DFT results

Formula	Symmetry	System	Functional	Remark	top zone-centre optical mode [cm-1]
hexagonal scandium selenide (Sc2Se)	P63mc	-	PBEsol	without LO-TO splitting	248
orthorhombic intermetallic VRu2	Immm	+1.6% biaxial strain parallel to (100), zero out-of-plane strain	PBEsol	without LO-TO splitting	220
orthorhombic intermetallic Pt5Al3	Cmmm	-	PET-OMAD-S (machine-learned potential)	without LO-TO splitting	366
rhombohedral magnesium indium germanide (Mg3InGe8)	R-3m	-	PBEsol	without LO-TO splitting	257